DFT results

Within DFT (LDA), cubic ordered Rb0.5K0.5CuH2 (F-43m) (remark: doubtful: the cell and its end members may not have kept one structure) is found to have an alloy formation enthalpy from the I-42d parent compounds KCuH2 and RbCuH2 of 7.163 meV/atom.